DFT results

Calculations on a parallel InS bilayer (GaSe prototype) translating from AbbA BccB to AbbA CaaC stacking (stacking notation starts at the bottom, capitals mark anions) with rev-vdW-DF2 (remark: not checked against measurements; this method probably binds layers somewhat too strongly) yield an Eb of 15.90 meV/Å^2, a potential energy barrier for sliding one layer over the other of 19.79 meV per unit cell and an interlayer slip barrier per unit interface area of 1.518 meV/Å^2.
With rev-vdW-DF2, we obtain for IrF/Ir(100) (remark: this method missed its lab check) an E_f [reference phases: Ir(s), HF(g), H2(g)] of -0.18 eV.
With PBE0-D3(BJ)/SMD//B3LYP-D4 with no outer waters, we obtain for the aqueous conversion of [Mn(C3H2O4)(OH)(H2O)3]⁻ (trigonal bipyramidal, sextet, ligand bound by 1 carboxyl O) to [Mn(C3H2O4)(OH)(H2O)2]⁻ (trigonal bipyramidal, sextet, ligand bound by 2 carboxyl O) (balanced by liquid water; ligand, in any protonation state: malonate) (remark: not checked against measurements) a ΔG°(25 °C) of -14.5 kJ/mol.
Calculations on an O atom (bonded to 1 H at 0.98 Å, 2 Zn at 1.96 to 2.05 Å and 1 Hf at 2.31 Å; bonded to the added H; 0.8 Å into the amorphous InGaZn4O7 from the interface) at an O vacancy with added 2 H (charge +4; 0.5 Å into the amorphous InGaZn4O7 from the interface) in a stack of a-HfO2/a-InGaZn4O7 stack with HSE06 ΔSCF (remark: atoms' shifts narrowly missed their lab check; one small model of the interface; includes a wider rearrangement of the stack; an unsure alignment; atoms move off their sites; the passivant doesn't stay bonded at the defect; the defect has rebonded away from its first site) yield an O 1s binding energy shift with respect to the same atom without the defect of 2.61 eV.